DFT results

* MnNiAl (space group P63/mmc), (11-20) surface, 8.3 Å film: PBE magnetic moment per atom 1.15 Bohr magnetons per atom
* MgSe2Zn (space group #166), In replacing Zn (In_Zn), 1/7 substitution: mBJ calculated largest gap near E_F 1.251 eV, calculated highest occupied to lowest unoccupied eigenvalue gap 0.000 eV